Simulation summary

Sc3Zr2Fe2 (space group #12) by r2SCAN with spin–orbit coupling -> orbital magnetic moment of zirconium with spins along [−0.05 0 1] -0.012 μ_B, orbital magnetic moment of iron with spins along [−0.05 0 1] 0.038 μ_B, Fe orbital moment for magnetization along the b axis 0.040 μ_B
YPdPt4 (space group #216) by r2SCAN -> main component Vzz of the EFG tensor at Pt -15.8 ×10²¹ V/m², EFG asymmetry parameter η at the Pt site 0.00